DFT results

DFT (PBEsol) predicts that K2UF6 (P-62m) has a Hill-averaged shear modulus G_H of 21.45 GPa, a VRH Young's modulus of 56.15 GPa, a highest spin moment of any atom of 1.671 Bohr magnetons, a VRH Poisson's ratio of 0.309, a longitudinal wave velocity of the polycrystalline aggregate of 3.851 km s⁻¹ and a S-wave velocity of the polycrystalline material of 2.025 km s⁻¹.
MACE-MPA-0 (machine-learned potential) gives Ti3MoCo2Si3 (Amm2) ((001)-plane biaxial strain: +1%) a cell volume per atom of 14 A^3/atom.
HSE06 hybrid DFT predicts that InGa3PSb3 (P3m1) has a calculated band gap of 0.0 eV.
LDA+U+SOC predicts that LaAuOS (Cmme) has a reciprocal of the direction-averaged inverse hole effective mass of 0.252 mₑ.
vdW-DF-cx gives NbPtSe2Te2 (P-3m1) (remark: doubtful: it includes the strain energy of another functional's geometry) an E_form of -0.4 eV/atom.
DFT-LDA gives Ta3N5 (Cmcm) (+6.75% shear deformation between [001] and [010]) a m_e* of 0.42 mₑ.
DFT-LDA gives Na2SeO4 (Cmcm) (in the unit cell of Na2SO4) a calculated band gap of 3.4 eV.
r2SCAN meta-GGA predicts that HfPtGe (Pnma) ((010)-plane biaxial strain: +1%) has a cell volume per atom of 17 A^3/atom.